dimerized Si(100) (2×1) fully covered by NH2/H pairs, one per dimer, with the NH2 groups in line along one side of the row, surface N atom (bonded to 2 H and Si, and to Si of the adsorbate; donating an H bond to N; 0.1 Å below the adsorbate-free surface's top heavy atom) beside intact adsorbed SiH2I2, surface coverage 0.85 nm⁻²
functional: r2SCAN+rVV10
remark: at best metastable, as a reacted form is lower
shortest bond length N-H: 1.02 Å
longest bond length N-H: 1.03 Å
bond length N-Si: 1.83 Å
bond length N-Si (to the adsorbate): 2.06 Å
hydrogen-bond length from H to its acceptor (donated to N): 2.28 Å

gas-phase oxygen atom transfer (OAT) reaction of RuH2(PF3)3 with N2O forming RuH2(O)(PF3)3 and N2
functional: ωB97X-D3(BJ)
transition-state entropy at 298 K and 1 bar (relative to the separated reactants, triplet path, step 2 of 2): -136.6 J/(mol K)
zero-point contribution to the transition-state enthalpy (relative to the separated reactants, triplet path, step 2 of 2): -9.4 kJ/mol

a Si dangling bond (backed by three Si) near the interface of SiO2 on Si(001) (model 3), 0.8 Å into the Si from interface 2, total charge 0, reaction: Si• + HF → Si-F + H
functional: HISS
remark: one path at one site in one model; not checked against measurements
reaction energy from separated reactants to separated products: 0.34 eV

interstitial H near the interface of SiO2 on relaxed Si0.5Ge0.5(001), 8.6 Å into the Si0.5Ge0.5 from interface 1, 2 Si neighbours at charge +1, 1 Si at charge -1
functional: HSE06
remark: one site in one model; this method missed its lab check
effective correlation energy U (charge 0): -0.56 eV

excess boron atom in a-Ta4N5, in one cell, at the most stable site, with nearby atoms N 1.46, Ta 2.15, Ta 2.22, Ta 2.29, Ta 2.30 Å away, without zero-point energy
functional: PBEsol on rescaled r2SCAN geometries
remark: not checked against measurements; a learned potential made the glass
solution energy at the most stable site (per atom, from α-rhombohedral B): -0.71 eV

Ge(100)-(2×1), with one H on each dimer atom, after adsorbing 4.7 HCl per nm², removal of one surface atom as GeHCl2(g), 1.28 nm² cell
functional: rev-vdW-DF2//r2SCAN+rVV10
remark: not checked against measurements; a rebuilt layer, which a real surface needn't reach; an upper bound
removal energy (at the easiest site found, with any ligands taken from the surface): 2.61 eV

amorphous indium gallium zinc oxide with an atomic ratio of In:Ga:Zn = 4:2:3, O atom (bonded to 1 In, 1 Ga and 1 Zn; 3.24 Å from the defect) at an O vacancy with one H 2.7 Å away (charge -1; as H on metal; the missing O was bonded to 1 In, 1 Ga and 1 Zn; the metals nearest to the vacant site are Zn at 1.8 Å, In at 1.8 Å, In at 2.8 Å, In at 2.9 Å and Ga at 3.1 Å)
functional: LAK on r2SCAN geometries
remark: such values missed their lab check; a learned potential made the glass; metals trap two of the electrons, and in HSE06 such forms are almost never as stable as charge +1
quadrupole coupling C_Q of ¹⁷O: 3.75 MHz

6-layer stack of BN in Ab Bc Ab Ca Ab Bc stacking, anion positions in capital letters, lowest atomic plane first
functional: LDA
remark: not checked against measurements; the LDA lacks long-range dispersion
interlayer binding energy (per interface): 10.28 meV/Å²

surface reaction CH3CH2I_ads → CH3CHI_ads + H_ads on Ru(0001) with 5.9 × 10¹⁴ cm⁻² of preadsorbed Cl, lateral cell area: 1.02 nm²
functional: rev-vdW-DF2
remark: not checked against measurements
reaction energy (each species adsorbed separately): 0.30 eV

clean AlN(10-10), C atom (in C12H10Co2O6; bonded to O, C and 2 Co) of reacted dicobalt hexacarbonyl tert-butylacetylene (rearranged), surface coverage 0.59 nm⁻²
functional: PBEsol ΔSCF on r2SCAN+rVV10 geometries
remark: not checked against measurements; other products may be lower; less sure, as electrons probably drifted into a level that the hole pulls down
core-level C 1s binding-energy shift (relative to C bonded to O and Co in gaseous CCTBA, a mean over 6 such atoms): -2.01 eV

wurtzite ZnO with Mn on 25% of the cation sites, stress-free, one quasi-random Zn36Mn12O48 cell
functional: r2SCAN+rVV10
remark: not checked against measurements; an electronic state is unsure
lattice constant a: 3.261 Å
lattice constant c: 5.238 Å

cubic Y2O3 (Ia-3), Ge on Y's site next to Ge on Y's site, charge -2, on the Y site with 6 O at 2.25 to 2.33 Å and the Y site with 6 O at 2.28 Å, atom: O with 1 Ge at 1.86 Å and 2 Y at 2.18 to 2.44 Å, 1.9 Å from the defect
functional: HSE06 ΔSCF on r2SCAN geometries
remark: such values missed their lab check
core-level O 1s binding-energy shift (relative to the perfect crystal): -0.93 eV

O_i point defect near the interface of a-HfO2 on a-InGaZn4O7, 1.6 Å into amorphous HfO2 from interface 2, bonded to 1 O at charge +2 and to 1 Hf + 1 In + 2 Zn at charge -2
functional: r2SCAN
remark: one site in one model; shallow levels aren't counted; the defect moves or rebonds away from this site; its depth differs with its charge
stable charge with the Fermi level at the VBM of amorphous InGaZn4O7: 1 e
stable charge with the Fermi level at the CBM of amorphous InGaZn4O7: -2 e

HfO2, tetragonal, S.G. P42/nmc, cation sites 3.12% Ca and 3.12% Mo, fully relaxed, single Hf30CaMoO64 SQS
functional: r2SCAN+rVV10
mean Bader charge of Ca: 1.59 e
mean Bader charge of Hf: 2.74 e
mean Bader charge of Mo: 2.80 e
mean Bader charge of O: -1.35 e

C–SiH bond scission in cyclo[CH(SiH)CHCHCHCH]* giving (Cp)* + SiH* on Mo/Si-terminated tetragonal MoSi2(110)
functional: r2SCAN+rVV10//rev-vdW-DF2
remark: not checked against measurements
reaction energy (each species adsorbed separately): -0.02 eV

the gas-phase protolysis Ga(CH3)(NH2)2 + NH3 → Ga(NH2)3 + CH4
functional: transition-state theory with Eckart tunneling on r2SCAN-D4//ωB97X-D3(BJ)
remark: the same calculation in ωB97M-V missed its lab check on rates
log10 of the rate constant in cm³ molecule⁻¹ s⁻¹ (100 °C, high-pressure limit): -25.9
log10 of the rate constant in cm³ molecule⁻¹ s⁻¹ (200 °C, high-pressure limit): -23.4
log10 of the rate constant in cm³ molecule⁻¹ s⁻¹ (300 °C, high-pressure limit): -21.7
log10 of the rate constant in cm³ molecule⁻¹ s⁻¹ (400 °C, high-pressure limit): -20.4

polar o-ZrO2 co-doped on the cation sublattice with Sr (6.25%) and Nb (12.5%), fully relaxed, single Zr26Nb4Sr2O64 SQS
functional: r2SCAN+rVV10
density: 5.962 g/cm³
effective polar phonon frequency: 276 cm-1

bare wurtzite ZnO(10-10), ordered monolayer of C6H6O (R-OH → RO* + H*, R = phenyl, H* on a surface anion), 2.98 × 10¹⁴ molecules/cm², 1 per cell
functional: r2SCAN+rVV10 on rev-vdW-DF2 geometries
remark: this kind of calculation missed its lab check; such changes were mostly too negative
change in work function on coating (the step in the vacuum level, with no band bending): -0.58 eV

ferroelectric LiNbO3 (R3c), interstitial Cl
functional: r2SCAN with HSE06 band edges
remark: a lower state may be missing; the guest may have taken a host atom's site; a further charge may be stable
highest stable charge: 5 e

amorphous In-Ga-Zn oxide (In:Ga:Zn = 2:3:1), O atom (bonded to 3 Ga; 2.36 Å from the defect) at interstitial H (charge -1; as H on metal; nearest metals Ga at 1.7 Å, In at 1.9 Å, Ga at 2.8 Å, Ga at 3.0 Å and Ga at 3.0 Å)
functional: r2SCAN
remark: not checked against measurements; a learned potential made the glass; usually not the lowest form at this charge; without the cell's charged background, about 0.2 eV higher per unit of positive charge; with the core hole its sign may differ
initial-state O 1s binding-energy shift (relative to its element's mean in the defect-free film): 0.41 eV
initial-state O 1s binding-energy shift (relative to the same atom without the defect): -0.26 eV

reaction H3PO4 + Sn(OH)3(OSnF(OH)2) → SnF(OH)2(OP(O)(OH)2) + Sn(OH)4 in aqueous solution, pure water as a continuum only, non-dissociated solutes at 1 mol/L
functional: LC-ωPBE-D3(BJ)/SMD//B3LYP-D4
remark: checked against only a few measurements
Gibbs energy of reaction at 25 °C: -7.0 kJ/mol

amorphous In-Zn oxide (In:Zn = 5:1), O atom (bonded to 3 In and 1 Zn; 3.17 Å from the defect) at an O vacancy holding one H (charge -1; as H on metal; the missing O was bonded to 3 In; nearest metals In at 1.7 Å, In at 2.0 Å, In at 2.3 Å, In at 2.9 Å and Zn at 3.4 Å)
functional: LAK on r2SCAN geometries
remark: such values missed their lab check; a learned potential made the glass; the structure isn't a minimum in HSE06; it may ionize in a larger cell; metals trap two of the electrons, and in HSE06 such forms are almost never as stable as charge +1
quadrupole coupling C_Q of ¹⁷O: 4.47 MHz

volume diffusion of tungsten in rhodium
functional: PBEsol
remark: the same calculation in r2SCAN missed its lab check
migration barrier of the pair of substitutional W and a vacancy on Rh sites: 2.48 eV

cubic GaP, As_i defect
functional: DD-RSH-CAM
remark: the guest may have taken a host atom's site
distance from the As atom to its nearest neighbour, Ga (charge 0): 2.39 Å

rock salt AlN with Sr on 4.17% of the cation sites and Ge on 4.17% of the cation sites, stress-free, one quasi-random Al44Sr2Ge2N48 cell
functional: r2SCAN+rVV10
mean Bader charge of Al: 2.54 e
mean Bader charge of Ge: 2.15 e
mean Bader charge of Sr: 1.35 e
mean Bader charge of N: -2.47 e

polar orthorhombic (Pca21) HfO2 with Y on 12.5% of the cation sites and Mo on 6.25% of the cation sites, stress-free, one quasi-random Hf26Y4Mo2O64 cell, uniform polarization reversal with the polar and spacer layers swapping roles
functional: r2SCAN+rVV10
remark: this method missed its lab check; another path to the same state is lower; real films switch at far lower fields
intrinsic coercive field from the path's steepest slope (forward): 13.0 MV/cm
intrinsic coercive field from the path's steepest slope (backward): 12.7 MV/cm

amorphous indium gallium zinc oxide with an atomic ratio of In:Ga:Zn = 3:2:1, Zn atom (bonded to 5 O; 3.95 Å from the defect) at an O vacancy with one H 6.8 Å away (charge +1; as H on metal; the missing O was bonded to 2 In, 1 Ga and 1 Zn; the metals nearest to the vacant site are Zn at 1.9 Å, In at 1.9 Å, Ga at 2.3 Å, In at 2.5 Å and In at 3.4 Å)
functional: r2SCAN
remark: such values missed their lab check; a learned potential made the glass; includes a lasting rearrangement of the glass
quadrupole coupling C_Q of ⁶⁷Zn: -24.7 MHz
field-gradient asymmetry η: 0.29

gaseous Zn(SiCl3)Cl, name: chloro(trichlorosilyl)zinc
functional: binary-encounter-Bethe (BEB) theory on G0W0 levels//ωB97X-D3(BJ)
remark: this method missed its lab check
peak total electron-impact ionization cross section: 18.7 Å²

the reaction Ru(acac)2(CO)2* → Ru(acac)(CO)2* + acac* on Al-terminated RuAl(100) precovered with 4.3 C2H5 per nm², 1.61 nm² cell, acac: acetylacetonate
functional: harmonic transition-state theory on rev-vdW-DF2
remark: this method missed its lab check on clean surfaces' barriers; only an estimate, as no saddle converged; may be too fast, as any rise to the separated fragments isn't counted
log10 of the forward rate constant in s⁻¹ (200 °C): 8.7
log10 of the forward rate constant in s⁻¹ (300 °C): 9.9
log10 of the forward rate constant in s⁻¹ (400 °C): 10.8

Ga2O3 in the amorphous state, Ga atom (bonded to 4 O; 4.00 Å from the defect) at interstitial H (charge +1; as a hydroxyl; nearest metals Ga at 2.4 Å, Ga at 2.5 Å, Ga at 3.0 Å, Ga at 3.1 Å and Ga at 3.2 Å)
functional: r2SCAN
remark: not checked against measurements; a learned potential made the glass; without the cell's charged background, about 0.2 eV higher per unit of positive charge; with the core hole its sign may differ
initial-state Ga 1s binding-energy shift (relative to its element's mean in the defect-free film): 0.56 eV
initial-state Ga 1s binding-energy shift (relative to the same atom without the defect): 0.10 eV

amorphous Ga-Zn oxide (Ga:Zn = 5:1), Zn atom (bonded to 4 O; 3.74 Å from the defect) at interstitial H (charge -1; as a hydroxyl; nearest metals Ga at 2.3 Å, Ga at 2.4 Å, Ga at 2.6 Å, Zn at 2.7 Å and Ga at 3.1 Å)
functional: r2SCAN
remark: not checked against measurements; a learned potential made the glass; metals trap two of the electrons; without the cell's charged background, about 0.2 eV higher per unit of positive charge; with the core hole its sign may differ
initial-state Zn 1s binding-energy shift (relative to its element's mean in the defect-free film): 0.48 eV
initial-state Zn 1s binding-energy shift (relative to the same atom without the defect): 0.04 eV

C_O with added H near the a-HfO2/a-InGaZnO4 interface, 1.0 Å from interface 2 on the amorphous InGaZnO4 side
functional: HSE06
remark: one site in one model
net spin moment (charge state -1): 0.00 μB